With DFT (PBEsol), we obtain for an ultrathin sheet of tungsten disulphide (WS2) (remark: without LO-TO splitting) a top optical phonon of 438 cm-1.

With DFT (PBE), we obtain for NaAg4Br5 in C2/m, no. 12 (+2.4% (001) biaxial strain) a mean electron mass of 0.22 m_e.